First-principles data

r²SCAN+rVV10 run on GaAlS3 (010) surface [#36] finished: ionization energy = 6.88 eV
r²SCAN+rVV10 run on NaNbO(SeO3)2 [Cmc21] finished: net magnetic moment = 0.00 μB/atom
RPBE run on Ca2Rh5B4 (010) surface [#69] finished: adsorption energy of N by RPBE = -0.64 eV
DD-r²SCANH with spin-orbit coupling run on Ta2NbCl7 [#139] finished: excess of the least direct gap over the band gap by DD-r2SCANH = 0.00 eV